Simulation summary

With rev-vdW-DF2 on r2SCAN+rVV10 geometries, we obtain for the reaction Si-Si + HCl → Si-Cl + H-Si of one molecule with one Si-Si bond in Si-rich a-SiN:H with 13 at.% H (Si52N56H16 model) (at one 2.43 Å bond picked for a low transition state, with the attacked Si bonded to 3 N and 1 Si, and the leaving Si to 1 H, 2 N and 1 Si at angles of 106°, 110° and 117° to the bond) (remark: the same calculation in r2SCAN+rVV10 missed its lab check on reaction energies; the glass is a bond-switching model; other bonds change too; the attacked bond doesn't fully break) a ΔE_rxn (vs. free molecule + empty glass, negative = favourable) of 0.46 eV.